{"compound": "fluorinated m-HfO2(001) with 7.6 bridging F/nm²", "system": "C atom (bonded to H, O and 2 C) of intact adsorbed iPrOH, adsorbed at a surface density of 0.95 × 10¹⁴ per cm²", "method": "r2SCAN+rVV10", "remark": "one of several forms of this termination; the surface is metastable, as it has a lower form", "bonded C–H distance [Å]": 1.09, "bonded C–O distance [Å]": 1.47, "C-C bond distance [Å]": 1.51, "z − z(top heavy atom of the adsorbate-free surface) [Å]": 1.9}